[r²SCAN+rVV10 with HSE06 band edges] Cmcm Y3Ge4(001) on P63/m Si3N4(10-10) (remark: this method failed a lab check: a barrier's change between two metals on one substrate): n-type SBH = 3.55 eV, p-type SBH = 2.24 eV
[r²SCAN+rVV10 with HSE06 band edges] Al(100)/t-ZrO2(001) interface (remark: this method failed a lab check: a barrier's change between two metals on one substrate): n-type SBH = 0.669 eV, p-type SBH = 5.02 eV [measured: Al on ZrO2: Schottky barrier for electrons = 2.7 eV (ALD film on (100) Si, internal photoemission)]
[r²SCAN+rVV10 with HSE06 band edges] PdSb2(110)/Te3SeO8(001) interface (remark: this method failed a lab check: a barrier's change between two metals on one substrate): n-type SBH = 1.15 eV, p-type SBH = 2.77 eV
[r²SCAN with HSE06 band edges] Lu3Si5 on Cd2SeTe(001) (remark: this method failed a lab check: a barrier's change between two contacts on one III–V crystal; this method failed a lab check: a barrier's change between two nitrides or other such compounds on Si or Ge): n-type SBH = -0.410 eV, p-type SBH = 1.51 eV
[r²SCAN+rVV10 with HSE06 band edges] 1L-PtSe2 supported on Ti(11-20) (remark: the sheet didn't stay whole; this method failed a lab check: a barrier's change between two contacts, against spectra): n-type SBH = 1.96 eV, p-type SBH = -0.216 eV
[r²SCAN+rVV10 with HSE06 band edges] Al(110)/CuInSe2(110) interface (remark: this method failed a lab check: a barrier's change between two metals on one substrate): n-type SBH = 0.107 eV, p-type SBH = 0.634 eV [measured: Al on CuInSe2: Schottky barrier for holes = 0.48 eV (ideality factor 5, C/V)]
[r²SCAN+rVV10 with HSE06 band edges] Cu(100)/SnO2(100) interface (remark: this method failed a lab check: a barrier's change between two metals on one substrate): n-type SBH = -0.360 eV, p-type SBH = 3.21 eV [measured: Cu on SnO2: Schottky barrier for electrons = 0.47 eV (298 K, photoresponse)]
[r²SCAN with HSE06 band edges] PtGe2/In2AsP(001) Schottky junction (remark: this method failed a lab check: a barrier's change between two contacts on one III–V crystal; this method failed a lab check: a barrier's change between two nitrides or other such compounds on Si or Ge): n-type SBH = 0.191 eV, p-type SBH = 0.560 eV
[r²SCAN+rVV10 with HSE06 band edges] Ti(0001)/BiOCl(001) interface, coincidence cell 2 (remark: this method failed a lab check: a barrier's change between two metals on one substrate): n-type SBH = -0.222 eV, p-type SBH = 3.59 eV
[r²SCAN+rVV10 with HSE06 band edges] P63/mmc MnSb(10-11) on P63/mmc SrIn2P2(0001), fit 2 (remark: this method failed a lab check: a barrier's change between two metals on one substrate): n-type SBH = 0.792 eV, p-type SBH = 0.210 eV
[r²SCAN+rVV10 with HSE06 band edges] film of Ru(0001) on Pb-terminated tetragonal perovskite-structured PbTiO3(100): n-type SBH = 1.04 eV
[r²SCAN+rVV10 with HSE06 band edges] Al(100)/CaHCl(001) interface (remark: this method failed a lab check: a barrier's change between two metals on one substrate): n-type SBH = 1.99 eV, p-type SBH = 2.93 eV
[r²SCAN+rVV10 with HSE06 band edges] Ag(111)/Ta2O5(100) interface (remark: this method failed a lab check: a barrier's change between two metals on one substrate): n-type SBH = 0.273 eV, p-type SBH = 4.41 eV
[r²SCAN+rVV10 with HSE06 band edges] TiAl3(112)/rhombohedral LaAlO3(10-14) interface (remark: this method failed a lab check: a barrier's change between two metals on one substrate): n-type SBH = 0.865 eV, p-type SBH = 4.38 eV
[r²SCAN+rVV10 with HSE06 band edges] Pt(111)/Cs2O(0001) interface (remark: this method failed a lab check: a barrier's change between two metals on one substrate): n-type SBH = 1.70 eV, p-type SBH = 0.567 eV
[r²SCAN+rVV10 with HSE06 band edges] Nb(100)/CdCl2(0001) interface, coincidence cell 2 (remark: this method failed a lab check: a barrier's change between two metals on one substrate): n-type SBH = 0.761 eV, p-type SBH = 4.10 eV
[r²SCAN+rVV10 with HSE06 band edges] Mo2GaC(10-10)/ZrCoBi(110) interface (remark: this method failed a lab check: a barrier's change between two metals on one substrate): n-type SBH = 0.604 eV, p-type SBH = 0.691 eV
[r²SCAN with HSE06 band edges] HfSi2/InAlAs2(001) Schottky junction (remark: this method failed a lab check: a barrier's change between two contacts on one III–V crystal; this method failed a lab check: a barrier's change between two nitrides or other such compounds on Si or Ge): n-type SBH = 0.423 eV, p-type SBH = 0.937 eV
[r²SCAN+rVV10 with HSE06 band edges] Cu(111)/Ba2PdF6(111) interface, coincidence cell 2 (remark: this method failed a lab check: a barrier's change between two metals on one substrate): n-type SBH = 1.51 eV, p-type SBH = 2.52 eV
[r²SCAN with HSE06 band edges] ZrSi2 on InP(001) (remark: this method failed a lab check: a barrier's change between two contacts on one III–V crystal; this method failed a lab check: a barrier's change between two nitrides or other such compounds on Si or Ge): n-type SBH = 0.292 eV, p-type SBH = 1.04 eV
[r²SCAN+rVV10 with HSE06 band edges] B13C2(0001)/CaAl4O7(110) interface (remark: this method failed a lab check: a barrier's change between two metals on one substrate): n-type SBH = 1.55 eV, p-type SBH = 4.33 eV
[r²SCAN+rVV10 with HSE06 band edges] Ag(100)/rhombohedral CuAlO2(01-12) interface (remark: this method failed a lab check: a barrier's change between two metals on one substrate): n-type SBH = 1.36 eV, p-type SBH = 2.14 eV
[r²SCAN+rVV10 with HSE06 band edges] NdS(100)/Li3TaO4(010) interface (remark: this method failed a lab check: a barrier's change between two metals on one substrate; 4f levels left out): n-type SBH = 0.860 eV, p-type SBH = 5.30 eV
[r²SCAN+rVV10 with HSE06 band edges] 1L-ZrNCl supported on Bi(0001) (remark: this method failed a lab check: a barrier's change between two contacts, against spectra): n-type SBH = 0.200 eV, p-type SBH = 2.68 eV